First-principles data

DD-PBE0 on HSE06 geometries predicts that substitutional zinc paired with substitutional zinc in Si-I (charge -1, spin 1/2, about C2h symmetry, nucleus: Si with 4 Si at 2.35 to 2.36 Å, 3.81 Å from the atom with the most spin, mean of 4 alike) (remark: probably depends on the cell's size; the isotropic part lacks core polarization) has a ²⁹Si isotropic hyperfine coupling constant of -4.62 MHz and an anisotropic ²⁹Si hyperfine constant b (A∥ = a + 2b) of -2.47 MHz.